We ran r²SCAN+rVV10//rev-vdW-DF2 on the reaction Ru(cod)(CO)3(g) + 2 HCHO(g) → Ru(s) + 4 C2H2(g) + 5 CO(g) + 4 H2(g) (cod: 1,5-cyclooctadiene) (remark: this method missed its lab check, putting depositions too far uphill) and found that its reaction energy without zero-point or thermal corrections is 14.12 eV, its reaction Gibbs energy at 200 °C with all gaseous species at partial pressures of 1 bar is 5.65 eV, its reaction Gibbs energy at 300 °C with all gaseous species at partial pressures of 1 bar is 4.17 eV and its reaction Gibbs energy at 400 °C with all gaseous species at partial pressures of 1 bar is 2.67 eV.
We ran RPBE//rev-vdW-DF2 on the reaction 3 Al(CH3CH(CH2)CH3)3(g) + 1/2 [Cu(iPr-amd)]2(g) → CuAl2(s) + Al(CH3CH(CH2)CH3)2(iPr-amd)(g) + 7 CH3C(CH2)CH3(g) + 7/2 H2(g) (iPr-amd: N,N'-diisopropylacetamidinate) (remark: this method missed its lab check, putting depositions too far uphill) and found that its reaction energy without zero-point or thermal corrections is 1.03 eV, its reaction Gibbs energy at 200 °C with all gaseous species at partial pressures of 1 bar is -5.54 eV, its reaction Gibbs energy at 300 °C with all gaseous species at partial pressures of 1 bar is -6.70 eV and its reaction Gibbs energy at 400 °C with all gaseous species at partial pressures of 1 bar is -7.87 eV.